compound	method	calculated minimum direct band gap [eV]
rutile-type Br2Ca	DFT-PBEsol	4.351